Simulation summary

PW91 gives CuIr (P4/mmm) a D(E) averaged from about 0.2 eV below to about 0.2 eV above EF of 1.559 states/eV per atom and an average Fermi velocity of 3.408 10⁵ m/s.